Simulation summary

Calculations on the wurtzite-derived ZnSiN2(010) surface (film thickness 15.6 Å) with LDA yield an ionization energy of 6.26 eV.
Calculations on Al4GeO8 (space group C2/m) with vdW-DF-cx yield a theoretical direct gap E_g,dir of 3.810 eV.
With LDA, we obtain for an atomically thin sheet of W2S3Se (space group P2/m, monoclinic) (4 monolayers) a theoretical direct gap E_g,dir of 1.446 eV.
Calculations on In substituting for Si in willemite-II Si3N4 (space group I-43d) (1 in 12) with LDA yield a net spin magnetization integrated over the cell of 0.979 μB and a largest on-site spin moment of 0.041 μB.
Calculations on SnGeS3Se (space group C2/m, monoclinic) with PET-OMAD-S (machine-learned potential) yield a Voigt–Reuss–Hill shear modulus of 29.26 GPa, a Hill-averaged Young's modulus of 71.78 GPa, a max. Γ phonon freq. (computed cell) of 325.9 1/cm, a mixing enthalpy with respect to R-3m Sn2S3Se and R-3m Ge2S3Se of 12.87 meV atom⁻¹, a VRH Poisson's ratio of 0.227 and an isotropic aggregate V_P of 4.199 km/s.
Calculations on the (010) surface of Sc4AlN5 (space group Immm) (4.4 Å film) with HSEsol yield an ionization energy of 4.12 eV.
Calculations on the Nb3CN2(11-20) surface (space group P-6m2, hexagonal) (film thickness 4.5 Å) with SevenNet-l3i5 (machine-learned potential) yield a surface energy σ of 2.72 J/m².
With GGA-PBEsol, we obtain for the HfTiO4(001) surface (space group P2/c, monoclinic) (film thickness 5.1 Å) an electron affinity χ of 3.44 eV.
With vdW-DF-cx, we obtain for the N_{O} defect (site 1 of 3) in B-Ta2O5 (space group C2/c, monoclinic) (with 10% nitrogen) a net spin magnetization integrated over the cell of 1 μB and a largest on-site spin moment of 0.630 μB.
With HSE06@PBE, we obtain for the Ga5AlN6(10-10) surface (space group P31m, trigonal) (film thickness 9.6 Å) an ionization energy of 6.78 eV.
With LDA, we obtain for the neutral V_{As} defect (next to 4 Ga) in Ga2AlAs3 (space group P3m1, trigonal) (vs. pure elements, 24 atoms/cell) (remark: doubtful: it includes the strain energy of another functional's geometry) a formation enthalpy of 3.22 eV.
Calculations on a sheet of WMoS3Te (space group Pmn21) (2 layers) with MACE-MPA-0+D3(BJ) (machine-learned potential) yield a cleavage energy E_cl of 0.52 J/m².